Simulation summary

| formula | case | method | remark | result |
|---|---|---|---|---|
| t-phase Hf0.5Zr0.5O2 (space group P42/nmc) with 6.25 cation% Ge | clamped to the polar phase's (111) plane at -2% biaxial strain, in its own lowest orientation, one quasi-random Hf15Zr15Ge2O64 cell | r2SCAN+rVV10 | the tetragonal cell is distorted, and is tetragonal only on average | Ge effective coordination number 4.0; average bond length of Ge 1.785 Å; Hf effective coordination number 6.4; average bond length of Hf 2.119 Å; Zr effective coordination number 6.6; average bond length of Zr 2.141 Å |
| germanium-doped ZrO2 in the polar Pca2_1 phase, Ge on 6.25% of cation sites | clamped to the polar phase's (001) plane at -1% biaxial strain, in its own lowest orientation, one quasi-random Zr30Ge2O64 cell | r2SCAN+rVV10 | - | Ge effective coordination number 5.7; average bond length of Ge 1.920 Å; Zr effective coordination number 6.6; average bond length of Zr 2.131 Å; O effective coordination number 3.2; average bond length of O 2.112 Å |
| t-phase ZrO2 (space group P42/nmc) with 6.25 cation% Ge | stress-free, one quasi-random Zr30Ge2O64 cell | r2SCAN+rVV10 | - | Ge effective coordination number 4.0; average bond length of Ge 1.798 Å; Zr effective coordination number 6.5; average bond length of Zr 2.145 Å; O effective coordination number 3.0; average bond length of O 2.104 Å |